We ran PBEsol on Pt$_{3}$CoSc$_{4}$ [No. 25] and found that its formation enthalpy is -0.9 eV/atom. When InCuAu$_{2}$ [No. 139] is calculated with PBEsol, the formation enthalpy is -0.1 eV/atom. We ran SevenNet-l3i5 (machine-learned potential) on Ti$_{3}$SiC [No. 63] and found that its formation enthalpy is -0.9 eV/atom. We ran SevenNet-l3i5 (machine-learned potential) on Hf3WCo2Ge3 [Amm2] and found that its formation enthalpy is -0.6 eV/atom. We ran LDA on GeH3Br [Cmc21] and found that its formation enthalpy is -0.2 eV/atom. When GaZn$_{3}$Pd$_{2}$Sc$_{3}$ [No. 174] is calculated with PBEsol+D3(BJ)-ATM, the formation enthalpy is -0.7 eV/atom. We ran HSE06 on Al$_{3}$Cu$_{3}$SiSe$_{8}$ [No. 81] and found that its formation enthalpy is -0.8 eV/atom. When CrTiN [No. 129] is calculated with HSE06, the formation enthalpy is -0.9 eV/atom. We ran WC on ordered HgSe$_{0.5}$Te$_{0.5}$ [No. 59] (remark: doubtful: it includes the strain energy of another functional's geometry) and found that its formation enthalpy is -0.1 eV/atom. We ran r2SCAN on SnVO$_{2}$ [No. 166] and found that its formation enthalpy is -1.9 eV/atom. When Ni$_{6}$TiGe [No. 123] is calculated with PET-OMat-S (machine-learned potential), the formation enthalpy is -0.4 eV/atom. We ran PBEsol on GaHfSc [No. 129] and found that its formation enthalpy is -0.4 eV/atom.